First-principles data

Calculations on Al_Si in cadmium silicon diarsenide (P-4m2) (1 in every 8 substituted) with HSE06 yield an energy of substitution of -0.8 eV.
Calculations on a LaYAgCu(110) slab (F-43m) (thickness t = 10.2 Å) with r²SCAN yield a mean density of states in a window of roughly ±0.2 eV centred on EF of 0.912 states/eV per atom.
With HSE06, we obtain for B_i⁰ in CaPtGa (P-6m2) (36-atom supercell, referenced to the pure elements) (remark: doubtful: it includes the strain energy of another functional's geometry) a formation energy of 0.9 eV.
Calculations on Hf2Zr2SnS10 (C2/m) with rVV10 yield an electron effective mass of 0.64 m_0.
With PBEsol, we obtain for a neutral N vacancy (next to 3 Sc and 1 Sn) in Sc2ZnSnN4 (Pm) (32-atom cell, from the pure elements) a formation energy of 2.7 eV.
With LDA, we obtain for Sn_Sb (next to 1 Ga and 3 In) in In2Ga4AlSb7 (Imm2) (1 in every 14 substituted) (remark: doubtful: it includes the strain energy of another functional's geometry) an energy of substitution of 0.6 eV.
With PBEsol, we obtain for Cr_Mn⁰ in CrMnFeGa (F-43m) (32-atom supercell, referenced to the pure elements) a formation energy of 0.5 eV.
With PBEsol, we obtain for a (10-10) film of Hf6AgSb2 (about 13 Å thick (on the ordered crystal's own axes), with Ti for the outermost Hf) (remark: doubtful) a magnetization M of 0.2 μ_B/atom.
With WC, we obtain for Zr6CoSn2 (P-62m) a mean density of states in a window of roughly ±0.4 eV centred on EF of 1.073 states/eV per atom.
Calculations on ordered Na2CaGeI0.5Cl5.5 (P1) (long dopant–dopant distance) with PBEsol yield an E_int of the pair (< 0 for attraction) of 0.136 eV.
With PBEsol, we obtain for Rb2TiCl4Br2 (I4/mmm) an incompressibility of 13 GPa.
With HSE06, we obtain for a La2AsTe(110) slab (P4/mmm) (thickness t = 12.5 Å) a computed E_gap of 0.0 eV.
With HSE06, we obtain for a NiCuAl(001) slab (Cmcm) (thickness t = 9.5 Å) a mean density of states in a window of roughly ±0.2 eV centred on EF of 0.299 states/eV per atom.
Calculations on Sc6CuAuAl4 (I4/mmm) with r2SCAN+SOC yield an E_f of -0.5 eV/atom.
Calculations on ZrNbW4Cr2N4 (I4mm) with r²SCAN yield a computed E_gap of 0.0 eV.
With r2SCAN+rVV10, we obtain for CuZn2Al (Pmmn) (remark: doubtful: it relaxed to a cell whose proportions differ from the given one's by over 8%) a mean density of states in a window of roughly ±0.2 eV centred on EF of 0.171 states/eV per atom.
With HSE06, we obtain for Sr2OPo (P4/nmm) an electron effective mass of 0.33 m_0.
Calculations on Hf_Zr in Zr2Pd9Cu (P4/mmm) (1 in every 4 substituted) with vdW-DF2 yield a mean density of states in a window of roughly ±0.4 eV centred on EF of 0.607 states/eV per atom.
With AM05, we obtain for Vac_Br⁰ in a sheet of YFBr2 (36-atom simulation cell) a cell spin magnetic moment of 0.991 μ_B and a largest atomic spin magnetic moment of 0.374 μ_B.
Calculations on Sb_Pt⁰ in Ca2Pt3Sb (R-3m) (24-atom supercell, referenced to the pure elements) with HSE06 (remark: doubtful: it includes the strain energy of another functional's geometry) yield a formation energy of 1.3 eV.
Calculations on anticotunnite dimagnesium silicide with HISS yield a mean density of states in a window of roughly ±0.4 eV centred on EF of 0.114 states/eV per atom.
Calculations on Pd_Pt (next to 6 Pt and 6 Rh) in Rh5Pt7 (C2/m) (1 in every 21 substituted) with OFR2 (remark: doubtful: it includes the strain energy of another functional's geometry) yield an energy of substitution of 0.1 eV.
Calculations on H_i⁰ in PtNi4 (I4/m) (30-atom simulation cell) with HSE06 (remark: doubtful: the cells may be in different spin or electronic states, so their differences needn't come from the stated change) yield a mean density of states in a window of roughly ±0.4 eV centred on EF of 0.298 states/eV per atom, a spin polarization P close to the Fermi level of -33.59 %, a cell spin magnetic moment of 23.62 μ_B and a largest atomic spin magnetic moment of 1.138 μ_B.
With r²SCAN, we obtain for Cd substituting for Ag in SrScAgTe3 (P21/m) (1 in 4) a cell parameter a of 8.746 Å, a unit-cell parameter b of 4.340 Å, a unit cell dimension c of 9.892 Å, a mean dopant-site bond length (CN = 6) of 2.880 Å and a lattice volume change on a per-atom basis of 1.033 %.